Calculated properties

formula & space group & case & method & result \\
\hline
monoclinic Al1 N4 Sc2 Y1 & C2/m & biaxially strained by -1% in the (010) plane & r2SCAN & longest Sc bond length in the first coordination shell 2.360 Å; lattice strain perpendicular to the (010) planes 0.505 % \\
monoclinic Ga1 N8 Sc1 Y6 & P2/m & biaxially strained by -3% in the (001) plane & r2SCAN & longest Sc bond length in the first coordination shell 2.314 Å; lattice strain perpendicular to the (001) planes 1.485 % \\
orthorhombic Sc4 Se3 Sn1 & Cmmm & - & r2SCAN & longest Sc bond length in the first coordination shell 2.827 Å \\
La2Sc4As2S & Cm & -2.4% biaxial strain in the (001) plane & r2SCAN & longest Sc bond length in the first coordination shell 3.099 Å; lattice strain perpendicular to the (001) planes 2.250 % \\
orthorhombic Ba1 Cu1 Sc1 Se3 & Cmcm & -1.5% [100] uniaxial strain & r2SCAN & longest Sc bond length in the first coordination shell 2.756 Å; average transverse strain 0.367 % \\
Sc3Se2S2 & C2/m & -2% uniaxial strain along [010] & r2SCAN & longest Sc bond length in the first coordination shell 2.769 Å; average transverse strain 0.530 % \\
monoclinic Bi1 O3 Sc1 & Cc & pressure: 5 GPa & PBEsol & longest Sc bond length in the first coordination shell 2.108 Å; volume change -4.578 % \\
orthorhombic La1 Sc2 Si4 & Immm & biaxially strained by -0.5% in the (001) plane & r2SCAN & longest Sc bond length in the first coordination shell 2.876 Å; lattice strain perpendicular to the (001) planes 0.225 % \\
ScGa3Al3N7 & Cm & -4.5% uniaxial strain along [010] & r2SCAN & longest Sc bond length in the first coordination shell 2.100 Å; average transverse strain 1.063 % \\
orthorhombic Hf2 Ir3 Ru3 Sc3 Zr1 & Imm2 & biaxially strained by -1.5% in the (010) plane & r2SCAN & longest Sc bond length in the first coordination shell 2.816 Å; lattice strain perpendicular to the (010) planes 1.257 % \\
HfSc2PdCu2Zn3 & Amm2 & -1.5% biaxial strain in the (001) plane & r2SCAN & longest Sc bond length in the first coordination shell 3.350 Å; lattice strain perpendicular to the (001) planes 1.600 % \\
orthorhombic Ag1 Al4 Ir1 Sc2 & Amm2 & biaxially strained by -1% in the (010) plane & r2SCAN & longest Sc bond length in the first coordination shell 3.275 Å; lattice strain perpendicular to the (010) planes 0.804 % \\
orthorhombic ordered Sc0.6In0.4N & Immm & - & r2SCAN & longest Sc bond length in the first coordination shell 2.292 Å \\
CrB-type ScSi & Cmcm & biaxially strained by +3% in the (100) plane & r2SCAN & longest Sc bond length in the first coordination shell 2.975 Å; lattice strain perpendicular to the (100) planes -2.001 % \\
monoclinic Sb6 Sc1 Y5 & C2/m & biaxially strained by -1.5% in the (001) plane & r2SCAN & longest Sc bond length in the first coordination shell 3.002 Å; lattice strain perpendicular to the (001) planes 1.319 % \\
orthorhombic N2 Sc4 Te3 & Pnma & -3% [100] uniaxial strain & HSE06 & longest Sc bond length in the first coordination shell 2.108 Å; average transverse strain 0.866 % \\
orthorhombic perovskite YScO3 & - & -2% [001] uniaxial strain & r2SCAN & longest Sc bond length in the first coordination shell 2.137 Å; average transverse strain 0.622 % \\
orthorhombic S3 Sc2 & Fddd & +0.8% [001] uniaxial strain & HSE06 & longest Sc bond length in the first coordination shell 2.622 Å; average transverse strain -0.182 % \\
Sc2Bi2Sb2Te9 & Cm & at 2 GPa & r²SCAN+D3(BJ) & longest Sc bond length in the first coordination shell 2.990 Å; volume change -5.567 % \\
Sc6IrCo5 & Cmmm & +1.5% uniaxial strain along [001] & PBEsol & longest Sc bond length in the first coordination shell 3.202 Å; average transverse strain -0.507 % \\
Sc4Te3Se & Cmmm & -2.4% uniaxial strain along [100] & r2SCAN & longest Sc bond length in the first coordination shell 3.135 Å; average transverse strain 0.820 % \\
monoclinic Ga1 N6 Sc5 & C2/m & biaxially strained by +2% in the (001) plane & HSE06 & longest Sc bond length in the first coordination shell 2.280 Å; lattice strain perpendicular to the (001) planes -0.817 % \\
Sc2ZrNiCu2Al3 & Amm2 & +0.75% biaxial strain in the (100) plane & r2SCAN & longest Sc bond length in the first coordination shell 3.031 Å; lattice strain perpendicular to the (100) planes -1.362 % \\
ScTaCoSi2 & C2/m & -1% biaxial strain in the (010) plane & r2SCAN & longest Sc bond length in the first coordination shell 3.342 Å; lattice strain perpendicular to the (010) planes 0.872 % \\